r²SCAN run on RuNi2Cu (P4/mmm) finished: N(E) within ~0.2 eV of EF = 1.136 states/eV per atom, Fermi velocity averaged over the Fermi surface = 2.587 10⁵ m/s
LDA run on CaNi2Ga2 (I4/mmm, #139), (100) slab, 6.1 Å thick finished: computed band-gap energy = 0.0 eV
r²SCAN run on CsRbGeCl3Br (Amm2, #38) (remark: doubtful) finished: orientationally averaged effective hole mass (harmonic average) = 0.221 m₀
WC run on CuInSTe (Cc), (010) surface, 4.1 Å film finished: ionization potential (IP) = 5.2 eV
PBEsol run on CsK2Br3 (Immm, #71) finished: polycrystalline shear modulus in the Voigt-Reuss-Hill approximation = 6.86 GPa, modulus of elasticity (Hill average) = 17.68 GPa, ν (Hill average) = 0.289, longitudinal sound velocity vl (polycrystalline) = 2.692 km s⁻¹, vt (polycrystal) = 1.468 km s⁻¹
PBEsol run on FeIr2Rh (I4/mmm, #139), (100) slab, 3.8 Å thick finished: computed band-gap energy = 0.0 eV
r²SCAN+D3(BJ) run on CN (Pnnm, #58) finished: computed band-gap energy = 4.1 eV
HSE12s run on Ti3Mo3Al2 (R32) finished: N(E) within ~0.4 eV of EF = 0.706 states/eV per atom
r²SCAN run on LaPd2F8 (C2/m, #12), Ni replacing Pd, 1 in every 6 substituted finished: highest spin moment of any atom = 1.853 μB
r²SCAN run on Ir7NiSn2Ge2 (Cm, #8) finished: calculated density = 16.41 g/cc, mean nearest-neighbour distance = 2.546 Å, lattice constant a = 12.63 Å, b-axis length = 3.874 Å, c-axis length = 8.557 Å, angle between the a and c axes of the conventional cell = 120.2 deg
HSE06 run on Zr2FeIn (P4/mmm), (110) surface, 11.1 Å film finished: net magnetization = 0.1 Bohr magnetons per atom
r²SCAN run on Ba8Pd3P (R-3m, #166) finished: lattice constant a = 9.318 Å, c-axis length = 22.92 Å
HSE06 run on Cu3AgSi2Se6 (P1) finished: computed band-gap energy = 0.5 eV
PET-OMat-S (machine-learned potential) run on Hf5Co4Pd (P4/mmm, #123), (110) slab, 8.8 Å thick finished: surface energy per unit area = 1.4 J/m²
HSE12 run on SrMg2F6 (P-31m, #162), (10-11) slab, 13.6 Å thick finished: computed minimum direct energy gap = 8.922 eV
r²SCAN run on Mg3Y3CuZnGa (P3, #143), neutral Y self-interstitial, 27-atom host supercell, chemical potentials taken from the elemental phases finished: formation energy E_f = 3.3 eV
EAM (force field) run on ordered W0.4Mo0.6 (I4/mmm, #139), (110) slab, 6.7 Å thick finished: surface energy per unit area = 2.3 J/m²
PBEsol run on ordered Hf0.2Ti0.8C (C2/m, #12) finished: formation energy = -0.9 eV atom⁻¹
rVV10 run on TaNb2ReS8 (Imm2, #44), neutral antisite Re on the S sublattice (site 2 of 4), 24 atoms per supercell finished: N(E) within ~0.4 eV of EF = 0.353 states/eV per atom
r²SCAN run on AuSnAs (P3m1, #156) finished: lattice constant a = 3.926 Å, c-axis length = 4.888 Å, calculated density = 9.940 g/cc, mean nearest-neighbour distance = 2.730 Å, min. internuclear distance = 2.688 Å
HSE06+BSE run on SiP (silicon monophosphide) (R-3m, #166), freestanding sheet, 2-layer finished: Eb (lowest direct exciton) = 0.351 eV, lowest bright exciton energy = 2.445 eV
EAM (force field) run on Pt2AuPd5 (I4/mmm) finished: polycrystalline shear modulus in the Voigt-Reuss-Hill approximation = 53.65 GPa, modulus of elasticity (Hill average) = 149.1 GPa, elastic stiffness constant C11 = 319.4 GPa, elastic stiffness constant C12 = 162.5 GPa, elastic stiffness constant C13 = 201.3 GPa, elastic stiffness constant C33 = 261.5 GPa
HSE06 run on SrNiF4 (Cmc21, #36), (010) slab, 21.5 Å thick (remark: not the ground state) finished: mean nearest-neighbour distance = 2.069 Å, film thickness t from the outermost nuclear positions = 20.38 Å, min. internuclear distance = 1.957 Å
PBEsol run on HfAuIn (I4/mmm, #139) finished: frequency of the lowest Γ-point optical mode (negative values denote imaginary frequencies) = 45.71 1/cm
HSE06 run on Sc6Sn2Si (P-62m), (10-10) surface, 13.3 Å film finished: computed band-gap energy = 0.0 eV
SOGGA run on Ba2AgCu3As4 (P-4m2, #115), neutral antisite As on the Cu sublattice (5-fold site), 30-atom host supercell, chemical potentials taken from the elemental phases (remark: doubtful: it includes the strain energy of another functional's geometry) finished: formation energy E_f = 0.5 eV
TASK run on LiSnBr3, neutral Li vacancy in a sheet, 20-atom cell (remark: doubtful) finished: electron affinity = 5.8 eV
HSE06 run on VW2GeSi5 (Fmm2, #42) (remark: doubtful: it includes the strain energy of another functional's geometry) finished: formation energy = -0.3 eV atom⁻¹
BEEF-vdW run on TiNbPdZn (P4mm, #99), neutral O interstitial, 32-atom host supercell, chemical potentials taken from the elemental phases (remark: doubtful: it includes the strain energy of another functional's geometry) finished: formation energy E_f = -4.1 eV
r²SCAN run on Ca2CdO3 (Immm, #71) (remark: doubtful) finished: orientationally averaged effective hole mass (harmonic average) = 1.165 m₀
r²SCAN run on wolframite-type magnesium molybdate, Re replacing Mg, 1 in every 4 substituted finished: lattice constant a = 4.656 Å, b-axis length = 5.658 Å, c-axis length = 4.991 Å, mean dopant–neighbour distance over the 6 closest atoms = 2.009 Å, ΔV_atom/V_atom = 0.899 %
r²SCAN run on BaIr (P63/mmc, #194), (11-20) slab, 10.5 Å thick (remark: doubtful) finished: N(E) within ~0.2 eV of EF = 0.530 states/eV per atom